O vacancy near the interface between amorphous HfO$_2$ and monolayer WSe$_2$, HfO$_2$ on top, z = 2.0 Å into a-HfO$_2$ (z = 0 at interface 2), bonding neighbors: 3 Hf by r2SCAN+rVV10 (remark: one site in one model; the defect moves or rebonds away from this site; a lower structure may be missing; the same calculation in HSE06 missed its lab check) -> energy separation from the monolayer WSe$_2$ VBM up to the (+2/0) transition level 0.45 eV